{"compound": "Y2ZnO2", "space_group": "I4/mmm", "method": "r²SCAN", "E_f [eV/atom]": -2.57}
{"compound": "Hf4GeN3", "space_group": "#194", "method": "r²SCAN", "E_f [eV/atom]": -1.56}